First-principles data

DFT-r2SCAN gives cubic SrF2 (space group Fm-3m) (+1.5% shear strain between [001] and [110]) a calculated bandgap of 7.56 eV. r2SCAN0 gives magnesium boronitride (Mg3BN3) (space group P4/mmm) a calculated bandgap of 2.29 eV.